Computed values

Calculations on Rb3K(CO3)2 (P-3m1, No. 164) with r2SCAN yield an E_hull of 3 meV/atom, a cohesive energy (E_coh) of 4.84 eV/atom and a mass per unit volume of 3.24 g/cm^3.